Formula, Symmetry, Case, Theory, Distance between Se and its 2 nearest Al neighbours [Å], Harmonic selenium–aluminum stretch constant for the 2 closest aluminum atoms [eV/Å²], Distance between Se and its 3rd closest Al neighbor [Å], Se–Al stretching force constant for the 3rd nearest Al atom [eV/Å²], Se–Al distance (4th nearest Al atom) [Å], k_stretch(Se–Al) for the 4th nearest Al [eV/Å²]
wurtzite AlN, P63mc, "Se on N's site, charge -1", HSE06, 2.27, 10.7, 2.32, 8.3, 2.39, 5.7